First-principles data

* Σ17(410) boundary in molybdenum whose interstice 1 is occupied by oxygen: r²SCAN E_seg per defect -3.23 eV, grain boundary energy 0.9 J m-2, excess volume 0.369 Å, specific GB resistivity γ 0.963 fΩ m²
* C-doped Cu Σ9(221) grain boundary (interstitial site 3): PET-MAD (a learned potential) E_seg per defect -0.29 eV, excess volume 0.397 Å
* a (10-15) grain boundary in Ru with S in hole 2: r2SCAN (VASP, on a learned potential's structure, cutoff ev: 450, mesh ang: 32, semicore: True) E_seg per defect -2.01 eV
* Ru (10-11) GB with O at both interstitial site 2 and the small-volume substitutional site: r2SCAN (VASP, on a learned potential's structure, cutoff ev: 450, mesh ang: 32, semicore: True) E_seg per defect -1.81 eV, grain boundary energy -3.81 J m-2
* O-decorated Σ11(113) boundary in Cu (interstitial position 1): r²SCAN E_seg per defect -0.63 eV, grain boundary energy -0.6 J m-2, excess volume 0.600 Å
* O-decorated Σ11(113) boundary in Ir (interstitial position 1): r2SCAN (VASP, on a learned potential's structure, cutoff ev: 450, mesh ang: 32) E_seg per defect -1.60 eV, grain boundary energy -1.49 J m-2
* Mo Σ5(310) GB with two S interstitials (sites 1 and 3): HSE06 (our DFT code, on a learned potential's structure, coarse mesh) E_seg per defect -2.62 eV
* Rh Σ5(310) GB with B inserted into cavity 1: r2SCAN (VASP, on a learned potential's structure, cutoff ev: 450, mesh ang: 32, semicore: True) E_seg per defect -1.13 eV
* Cu Σ5(100) twist boundary with V_Cu at the loose site: PET-MAD (a learned potential) E_seg per defect -0.714 eV, grain boundary energy 1.057 J m-2, excess volume 0.429 Å
* Σ9(114) grain boundary in Mo, second form, with its roomy atom taken out and its tight atom taken out: r2SCAN (VASP, on a learned potential's structure, cutoff ev: 450, mesh ang: 32, semicore: True) E_seg per defect -3.19 eV, grain boundary energy 2.194 J m-2
* Cu Σ9(221) GB with S substituted at the compressed site: LDA (VASP, on a learned potential's structure, mesh ang: 48) E_seg per defect -0.55 eV
* Σ9(221) grain boundary in Cu with C at interstitial site 1, O at the loose substitutional site and S at the tight substitutional site: r2SCAN (VASP, on a learned potential's structure, coarse mesh) E_seg per defect -0.67 eV, grain boundary energy -0.81 J m-2
* Ir Σ11(113) GB + N_i (site 1, 2× supercell): PET-MAD (a learned potential, grain ang: 18, relaxed ang: 12) E_seg per defect 0.44 eV, grain boundary energy 0.74 J m-2, excess volume 0.330 Å
* Σ19(116) grain boundary in W, second form, with H for its roomy atom: r²SCAN E_seg per defect 1.28 eV, grain boundary energy 3.71 J m-2, excess volume 0.483 Å, specific GB resistivity γ 1.653 fΩ m²
* Σ19(331) boundary in rhodium with sulfur occupying interstitial position 1: r2SCAN (our DFT code, on a learned potential's structure, mesh ang: 32) E_seg per defect -1.41 eV, grain boundary energy -0.16 J m-2
* Σ19(116) grain boundary in Mo with O in hole 3 and S for its roomy atom and O for its tight atom: r²SCAN E_seg per defect -2.17 eV, grain boundary energy -1.25 J m-2, excess volume 1.20 Å
* Σ27(115) Co GB with B_Co at the small-volume site: r²SCAN E_seg per defect -1.76 eV, excess volume 0.386 Å
* Ir Σ5(310) GB with P inserted into cavity 1: r2SCAN (our DFT code, on a learned potential's structure, mesh ang: 32) E_seg per defect -2.71 eV
* Mo Σ3(112) CSL boundary with C solute in interstitial void no. 2 (3-fold simulation cell): r²SCAN E_seg per defect -1.58 eV, grain boundary energy -0.0100 J m-2, excess volume 0.233 Å
* Σ11(113) grain boundary in cobalt with sulfur replacing the host atom at the most spacious site: r2SCAN (VASP, cutoff ev: 450, mesh ang: 32) E_seg per defect -0.43 eV
* a Σ5(310) grain boundary in Mo with C in hole 1 and O in hole 2 and C for its tight atom: r²SCAN E_seg per defect -1.92 eV, excess volume 1.52 Å, specific GB resistivity γ 2.179 fΩ m²
* tungsten Σ5(100) twist boundary with interstitial nitrogen at site 2: r²SCAN E_seg per defect -3.48 eV, grain boundary energy 1.94 J m-2, excess volume 0.316 Å, specific GB resistivity γ 1.848 fΩ m²
* C-doped Ru (10-13) GB (substitutional, loose site): PET-MAD (a learned potential, grain ang: 20, relaxed ang: 14) E_seg per defect 1.65 eV, grain boundary energy 1.82 J m-2, excess volume 0.929 Å
* a Σ11(113) grain boundary in Rh with N in hole 1, in a 2-fold cell: r²SCAN E_seg per defect -0.43 eV, grain boundary energy 0.22 J m-2, excess volume 0.336 Å, specific GB resistivity γ 0.29 fΩ m²